Calculated properties

Crystal; Symmetry; Case; Functional; Result
intermetallic Sr2MgAu (110); P4/mmm, tetragonal; 10.8-Å-thick slab; PBEsol; calculated band gap 0.00 eV
intermetallic La2Pd2Bi; P4/mbm, tetragonal; -; PBEsol; density of states within about 0.4 eV of the Fermi level 0.603 states/eV per atom
In2Ga2AlAs3Sb2; Cm, monoclinic; -; r2SCAN; "density 5.229 g/cm³; mean distance to the nearest neighbour 2.550 Å; lattice constant a 34.93 Å; lattice constant b 4.260 Å; lattice constant c 7.396 Å; β of the conventional cell 93.81 °"
gold bismuth antimonide (Au3Bi5Sb); P31m, trigonal; -; r2SCAN; calculated band gap 0.00 eV